Calculated properties

SrMg2As2 (space group P-3m1), +4.5% [0001] uniaxial strain, lateral dimensions fixed
functional: TASK
calculated electronic band gap: 2.51 eV

HfTiGe2Si2 (space group C2)
functional: r²SCAN
calculated electronic band gap: 0.00 eV